DFT results

YBiFe6(BO3)8 (P2, #3) was studied in r²SCAN+U, where its elastic constant C11 equals 332 GPa, its elastic constant C12 equals 150 GPa, its elastic constant C13 equals 115 GPa, its elastic constant C22 equals 338 GPa, its elastic constant C23 equals 141 GPa and its elastic constant C33 equals 210 GPa.
Sr6Sn2NS (Fm-3m) was studied in r²SCAN+rVV10, where its L* equals 65, its a* equals -5, its CIELAB b* (+ yellow, − blue) equals 1 and its CIELAB chroma C* equals 5.